Calculated properties

Q: What does r2SCAN+D3(BJ)-ATM+SOC give for a neutral Al-on-Rh antisite defect in Al3RhCa2 (space group P63/mmc) (36-atom supercell, referenced to the pure elements)?
A: The formation energy is 1.36 eV.

Task: estimate the r2SCAN result for a neutral Ga-on-Al antisite (site 3 of 3) in Ba2Ga3Al4Ge (space group P-4m2) (40-atom cell, from the pure elements).
Answer: formation energy -0.15 eV

Q: What does PBEsol give for the neutral O vacancy (site 4 of 5) in NbTaY6O14 (space group C2/m) (44-atom supercell, referenced to the pure elements)?
A: The formation energy is 6.87 eV.

Q: What does HSE06 give for a neutral Zr-on-Ti antisite defect (site 1 of 2) in Ti4ZrN2 (space group R-3m) (28-atom supercell, referenced to the pure elements) (remark: doubtful: it includes the strain energy of another functional's geometry)?
A: The formation energy is 0.22 eV.

Task: estimate the r2SCAN+rVV10 result for a neutral Ni-on-Ir antisite (8-fold site) in Ir2PtNiAl4 (space group P4mm) (32-atom cell, from the pure elements).
Answer: formation energy 0.84 eV

Task: estimate the SG4 result for the neutral Ge vacancy in Ti3GeN2 (space group P63/mmc) (48-atom supercell, referenced to the pure elements) (remark: doubtful: it includes the strain energy of another functional's geometry).
Answer: formation energy 2.40 eV

Q: What does r2SCAN give for the neutral Lu vacancy in LuH2O2Cl (space group P21/m) (24-atom supercell, referenced to the pure elements)?
A: The formation energy is 14.40 eV.

Task: estimate the PBEsol result for a neutral Pd vacancy (site 2 of 4) in Pd7Cu3 (space group C2/m) (30-atom cell, Pd-rich).
Answer: formation energy 1.49 eV